Ga2SnTe (space group I-42d) by r²SCAN+rVV10 => modulus of rigidity 27 GPa, Young's modulus 67 GPa
V2Mn3Ge (space group P-3m1) by DFT (r2SCAN) => modulus of rigidity 79 GPa, Young's modulus 193 GPa
cubic perovskite BaBiO3 by DFT (r2SCAN) => modulus of rigidity 65 GPa, Young's modulus 165 GPa
Nd4Cu5O11 (space group C2/m) by DFT (r2SCAN) => modulus of rigidity 61 GPa, Young's modulus 161 GPa
Lu4FeSbO10 (space group Pm) by r²SCAN+U => modulus of rigidity 89 GPa, Young's modulus 228 GPa
Sc2Be6C4O (space group R-3m) by DFT (r2SCAN) => modulus of rigidity 185 GPa, Young's modulus 422 GPa
ErCoGe (space group P-62m) by DFT (r2SCAN) => modulus of rigidity 66 GPa, Young's modulus 163 GPa
CaCuCoF7 (space group Imma) by r²SCAN+U => modulus of rigidity 37 GPa, Young's modulus 94 GPa
Co3GaGe3 (space group P-1) by DFT (r2SCAN) => modulus of rigidity 76 GPa, Young's modulus 193 GPa
BaPbGe (space group P2/m) by r²SCAN+rVV10 => modulus of rigidity 23 GPa, Young's modulus 59 GPa
TiTaCo6 (space group Fm-3m) by DFT (r2SCAN) => modulus of rigidity 57 GPa, Young's modulus 158 GPa
Ba2V2O5 (space group P4/mmm) by DFT (r2SCAN) => modulus of rigidity 65 GPa, Young's modulus 167 GPa
Zr2B2N (space group P-6m2) by DFT (r2SCAN) => modulus of rigidity 188.3 GPa, Young's modulus 452 GPa
MnFeF6 (space group C2/c) by r²SCAN+U => modulus of rigidity 33 GPa, Young's modulus 70 GPa
WNiSi (space group Pnma) by DFT (r2SCAN) => modulus of rigidity 110 GPa, Young's modulus 291 GPa
CsNdHgPo3 (space group Cmcm) by r²SCAN+rVV10 => modulus of rigidity 12 GPa, Young's modulus 30 GPa